DFT results

Calculations on BaPd3S4 (space group Pm-3n) with r2SCAN yield a plasma energy of 1.18 eV, a v_F,rms of 2.87 ×10⁵ m/s and a ρ_0 × λ of 110 ×10⁻¹⁶ Ω m².

With r2SCAN shifted to the HSE06 gap, we obtain for CaReN3 (space group C2/c) a direct absorption edge (α = 1 μm⁻¹) of 2.98 eV, a calculated onset energy in excess of the band gap E_g of 0.15 eV, a direct absorption edge (α = 10 μm⁻¹) of 3.10 eV, a coefficient of direct absorption for 589 nm light of 0.00 per μm and a theoretical maximum power conversion efficiency of a 0.5 μm thick solar cell from direct absorption of 4.6 %.

Calculations on Ag4IBr2Cl (space group I-42m) with HSE06 yield a calculated minimum direct band gap of 2.45 eV, a bandgap calculated with spin–orbit coupling (SOC) of 2.33 eV and a calculated spin-orbit-corrected direct band-gap energy of 2.33 eV.

With r2SCAN, we obtain for ScMnNi (space group Imma) a ρλ along the worst axis of 22.1 ×10⁻¹⁶ Ω m² and a spin polarization P of the electric current of 24 %.

Calculations on Ra3Zr2S7 (space group I4/mmm) with r2SCAN+rVV10 yield a V_zz(Zr) of -1.22 ×10²¹ V/m², a η of the EFG at Zr of 0.00, a size of the Zr NMR quadrupolar coupling C_Q of 5.19 MHz and a highest nuclear quadrupole resonance frequency of zirconium of 1.56 MHz.

Calculations on CaGa2Bi (space group P4/mmm) with r2SCAN yield a plasma energy of 6.60 eV, a v_F,rms of 9.17 ×10⁵ m/s, a ρ_0 × λ of 11.1 ×10⁻¹⁶ Ω m², a smallest intraband plasma frequency of 6.42 eV, a highest plasma frequency ω_p in any direction of 6.96 eV and a ρ_0λ along the best axis of 9.99 ×10⁻¹⁶ Ω m².

Calculations on AgTeS2Br (space group P21/m) with r2SCAN+rVV10 yield a heat of formation of -0.12 eV atom⁻¹.

Calculations on HoYCBr2 (space group P3m1) with r2SCAN+rVV10 shifted to the HSE06 gap (remark: 4f levels left out) yield a calculated onset energy in excess of the band gap E_g of 0.10 eV, a direct absorption edge (α = 10 μm⁻¹) of 1.66 eV, a coefficient of direct absorption for 589 nm light of 19 per μm and a theoretical maximum power conversion efficiency of a 0.5 μm thick solar cell from direct absorption of 27.8 %.

With r2SCAN, we obtain for FeCoPd2P2 (space group P-4m2) a Co–P nearest-neighbor distance of 2.18 angstrom, a Fe–P nearest-neighbor distance of 2.18 angstrom and a Pd–P nearest-neighbor distance of 2.30 angstrom.

With r2SCAN, we obtain for Sc4HfCu5 (space group P4/mmm) a volume-normalised absorption cross-section of a small spherical particle in water over 400–700 nm of 25 μm²/μm³ and a volume-normalised absorption cross-section of a small spherical particle in water over 700–1350 nm of 8.8 μm²/μm³.

Calculations on K2HgPt(CN)6·2H2O (space group P21/c) with r2SCAN+rVV10 yield an energy above the convex hull of 251 meV/atom, a cohesive energy per atom of 4.78 eV atom⁻¹, a D_calc of 3.26 g/cm^3 and a formation energy with SOC of -0.290 eV atom⁻¹.

With r2SCAN, we obtain for τ-boride Hf3Ni20B6 a shear modulus of elasticity of 95.5 GPa, a Young's modulus E of 253 GPa, a Poisson's ratio ν of 0.33, a D_calc of 9.97 g/cm^3, a bulk modulus (K) of 243 GPa and a universal anisotropy index A^U of 0.00.

With r2SCAN+rVV10, we obtain for C20H16N6O8S2 (space group P-1) an effective mass of holes in the a direction of 1.7 mₑ.

With r2SCAN, we obtain for Sc2Rh3Pt3 (space group Pmmm) a Re ε_r at 633 nm wavelength of -7.3 and an imaginary relative permittivity (2nk) at 633 nm of 19.

Calculations on C13H12N2O3 (space group P-1) with r2SCAN+rVV10 shifted to the HSE06 gap yield a refractive index at 589 nm in a direction 35° from the b axis of 1.71, a 589 nm refractive index along an indicatrix axis inclined at 55° to a of 1.75 and a refractive index at 589 nm at 29° to the c axis of 1.98.

With r2SCAN, we obtain for Cu2InRuO6 (space group P-1) a magnetization of 0.10 T.

With r2SCAN, we obtain for Ca4Mg3Al (space group P4/mmm) an average QTAIM charge of Ca of 1.22 e, an average QTAIM charge of Mg of -1.06 e and an average QTAIM charge of Al of -1.70 e.

With r2SCAN, we obtain for YNi3Cu9 (space group C2/m) a volume of 12.6 Å^3/atom.

With r2SCAN, we obtain for TiVMo2 (space group F-43m) a λ at the reflectance dip of 420 nm and a reflectance at the dip minimum of 54 %.

Calculations on Mg2Pt5CuB2 (space group P4/mbm) with r2SCAN yield a volume-normalised absorption cross-section of a small spherical particle in water over 400–700 nm of 17 μm²/μm³ and a volume-normalised absorption cross-section of a small spherical particle in water over 700–1350 nm of 4.5 μm²/μm³.

Calculations on La3AlO6 (space group Cmc21) with r2SCAN yield an a-axis electron effective mass of 1.6 mₑ, an electron effective mass m_e* along the b direction of 4.1 mₑ and an electron m* (∥ c) of 4.9 mₑ.

Calculations on Ba2SrO3 (space group P-3m1) with HSE06 yield a calculated VBM–CBM gap of 3.73 eV.

With r2SCAN, we obtain for ScZrAuIn (space group P4mm) (remark: metallic, and in good metals electrons carry most of the heat) a Pugh ratio (K/G) of 2.59, a longitudinal acoustic velocity of 4.13 km s⁻¹, a transverse wave speed c_T of 2.09 km s⁻¹, an average sound velocity of 2.34 km s⁻¹, a Debye temp. of 254 K and a minimum phonon thermal conductivity of 0.61 W/(m K).

With HSE06, we obtain for Rb2RuTe3O12 (space group R-3m) a calculated VBM–CBM gap of 2.25 eV.

Calculations on C16H11NO (space group P-1) with r2SCAN+rVV10 yield a C 2p orbital occupancy per atom of 2.7, a carbon 2p band centre (filled states only, valence band top at zero) of -4.54 eV, a H 1s orbital occupancy per atom of 0.6, a hydrogen 1s band centre (filled states only, valence band top at zero) of -5.51 eV, an O 2p orbital occupancy per atom of 4.7 and an oxygen 2p band centre (filled states only, valence band top at zero) of -3.59 eV.

Calculations on La4GaSiN (space group Cmcm) with r2SCAN yield a La 5d orbital occupancy per atom of 1.8, an occupied La 5d band center relative to the Fermi level of -1.98 eV, a La 4f orbital occupancy per atom of 0.2, an occupied La 4f band center relative to the Fermi level of -1.78 eV, a Ga 4s orbital occupancy per atom of 1.3 and an occupied Ga 4s band center relative to the Fermi level of -5.69 eV.

With r2SCAN, we obtain for MoCr2 (space group Fd-3m) an Im ε_inter at ħω = 3 eV of 25 and an Im ε_inter at ħω = 5 eV of 11.

Calculations on La2RuPdN (space group P4/mmm) with r2SCAN yield a N(E_F) of 0.38 per eV per atom.

Calculations on Ca8Zn3CoSi8O28 (space group P-4) with r2SCAN+U yield a shear modulus of elasticity of 38.1 GPa, a Young's modulus E of 101 GPa, a Poisson's ratio ν of 0.33, a D_calc of 3.40 g/cm^3, a bulk modulus (K) of 98.7 GPa and a universal anisotropy index A^U of 0.73.

Calculations on Ba3SrMo2O9 (space group P-3m1) with r2SCAN+U yield a m_e* of 1.30 mₑ.

With r2SCAN+rVV10, we obtain for USn2Se4 (space group Pbam) a heat of formation of -0.89 eV atom⁻¹.

Calculations on BaLaAgTeS2 (space group Cmcm) with r2SCAN+rVV10 yield a volume of 30.3 Å^3/atom.